hexagonal Ni₇Zr (P-6m2); PET-OMat-S (machine-learned potential); formation energy: -0.15 eV/atom
Ba3SnBr2 (Immm); PET-OMat-S (machine-learned potential); formation energy: -1.47 eV/atom
hexagonal neptunium mononitride (P6₃/mmc); PET-OMat-S (machine-learned potential); formation energy: -0.89 eV/atom [lab value: NpN (Fm-3m): formation enthalpy = -305 kJ/mol (298.15 K, assessed value, from vaporisation data near 2000 K, vapour pressure measurements)]
SnWSeS₃, sheet; r2SCAN+rVV10; formation energy: -0.30 eV/atom
tetragonal GaBSi₄P₂ (I-4); LAK (remark: doubtful: it includes the strain energy of another functional's geometry); formation energy: -0.04 eV/atom
trigonal GeSiC₂ (P3m1); TPSS (remark: doubtful: it includes the strain energy of another functional's geometry); formation energy: 0.44 eV/atom
monoclinic bismuth disulfide (C2/c); DFT (r2SCAN); formation energy: -0.24 eV/atom
rhombohedral C₆H₁₈B₃Cl₆N₃Pb₃ (R3c); DFT (LDA) (remark: doubtful: it includes the strain energy of another functional's geometry); formation energy: -0.46 eV/atom
Na2GaI3 (C2/m), C2/m order; DFT-PBEsol; formation energy: -1.08 eV/atom
monoclinic Ca₃La₆BC₂Sn₃ (C2/m); DFT-PBEsol; formation energy: -0.41 eV/atom
orthorhombic Al₈Co₂Ni₂W₃Ru (Fmmm); optB86b-vdW (remark: doubtful: it includes the strain energy of another functional's geometry); formation energy: -0.30 eV/atom
tetragonal Ag₃Ba₂Se₂P₂ (I4/mmm); PET-MAD-S 1.6 (machine-learned potential); formation energy: -0.71 eV/atom
trigonal ZnGe₃C₂ (P3m1); hybrid DFT (HSE06) (remark: doubtful: it includes the strain energy of another functional's geometry); formation energy: 0.87 eV/atom
orthorhombic GaZnLa (Imm2); r2SCAN+SOC; formation energy: -0.61 eV/atom
trigonal CuYP₂Se₆ (P-31c); rev-vdW-DF2; formation energy: -0.51 eV/atom
rhombohedral SbBSe (R-3m); RPA@r2SCAN; formation energy: 0.47 eV/atom
NiGe (C2/m); RPA@r2SCAN; formation energy: -0.12 eV/atom
SiSeS (Pbcm), Pbcm order with 67% unlike pairs; MACE-MPA-0 (machine-learned potential) (remark: doubtful: it includes the strain energy of another functional's geometry); formation energy: -0.56 eV/atom
LiLa2AuO2S2 (P-4m2); SevenNet-l3i5 (machine-learned potential); formation energy: -2.15 eV/atom
rhombohedral SnEu₃SeTe₃ (R3m); DFT (r2SCAN); formation energy: -1.59 eV/atom
monoclinic Co₂FeS₄ (C2/m); DFT (LDA) (remark: doubtful: it includes the strain energy of another functional's geometry); formation energy: -0.69 eV/atom
monoclinic Au₅Rh (C2/m); DFT-PBEsol; formation energy: 0.08 eV/atom
monoclinic ZrSeS₄ (P2/m); r2SCAN+D3(BJ); formation energy: -0.77 eV/atom
trigonal Ni₂IrRu₇ (P3m1); hybrid DFT (HSE06) (remark: doubtful: it includes the strain energy of another functional's geometry); formation energy: 0.12 eV/atom
cubic Tl₇Pt₃ (Im-3m); OFR2 (remark: doubtful: it includes the strain energy of another functional's geometry); formation energy: -0.11 eV/atom
monoclinic MnScO₃ (P2₁/c); DFT-PBEsol (remark: not the ground state); formation energy: -2.65 eV/atom
Ga6P4SbAs (C222); PET-OMAD-S (machine-learned potential); formation energy: -0.31 eV/atom
tetragonal Ir₂SrSiGe (I4mm); MACE-MPA-0 (machine-learned potential); formation energy: -0.76 eV/atom
monoclinic Sn₃Cd₃S₄Se₂ (C2/m); mBEEF (remark: doubtful: it includes the strain energy of another functional's geometry); formation energy: -0.41 eV/atom
triclinic InAlCo₂O₈ (P-1), spins ferromagnetic; DFT-PBEsol; formation energy: -1.34 eV/atom
rhombohedral Al₄Au₃AgO₈ (R-3m); r2SCAN+D4; formation energy: -2.16 eV/atom
triclinic RuMo₂Te₄ (P-1); PET-OMat-S (machine-learned potential); formation energy: -0.31 eV/atom